At the r2SCAN+rVV10 level, a surface Al atom (bonded to 3 N, and to C of the adsorbate; 0.1 Å above the adsorbate-free surface's top heavy atom) beside intact adsorbed AlMe3 on bare AlN(10-10) surface (surface concentration Γ = 1.08 nm⁻²) (remark: at best metastable, as a reacted form is lower) shows a shortest Al–N bond of 1.88 Å, a longest Al-N bond distance of 1.89 Å and an Al–C bond length to the adsorbate of 2.06 Å.